Formula & Symmetry & Theory & Energy of mixing from BeHg3S2Te2 and MgHg3S2Te2 in the R3m structure [meV/atom] \\
\hline
Mg2BeHg9S6Te6 & Cm & HSE06 & -4.962 \\